compound & space group & method & remark & total magnetic moment per atom [μB/atom] \\
\hline
triclinic Zn$_2$Ti$_3$O$_8$ & #2 & r²SCAN & - & 0.00 \\
B14As3P11 & P-4m2 & r²SCAN+rVV10 & - & 0.00 \\
rhombohedral MgSc$_6$In$_7$Te$_{14}$ & #148 & r²SCAN+rVV10 & - & 0.00 \\
rhombohedral La$_4$PtCu$_2$Si$_3$HCl & #160 & r²SCAN & - & 0.00 \\
monoclinic NiP$_4$ & #14 & r²SCAN & - & 0.00 \\
rhombohedral Na$_3$(OH)Te & #160 & r²SCAN+rVV10 & - & 0.00 \\
triclinic SrCu$_7$Mn$_4$GaGe$_3$Se$_{16}$ & #1 & HSE06 & - & 0.00 \\
orthorhombic CsScF4 & Ama2 & r²SCAN & - & 0.00 \\
triclinic GaMo$_7$Si$_{15}$AsO$_{48}$ & #1 & r²SCAN+U & the magnetic order is undecided & 0.03 \\
sanbornite (BaSi$_2$O$_5$) & - & HSE06 & - & 0.00 \\
orthorhombic Ag$_2$Se & - & r²SCAN & - & 0.00 \\
monoclinic Cu$_3$Ga$_7$Al$_4$(NH$_3$)$_4$Se$_{18}$ & #5 & rev-vdW-DF2 & - & 0.00 \\
hexagonal Ti$_3$C$_2$O & #194 & r²SCAN & - & 0.00 \\
Cr2(TeO3)3 & P63/m & r²SCAN & - & 0.00 \\
tetragonal Li$_2$TlCa$_4$InO$_8$ & #107 & r²SCAN+rVV10 & - & 0.00 \\
monoclinic MnCo$_5$Pt$_4$ & #11 & r²SCAN & - & 1.49 \\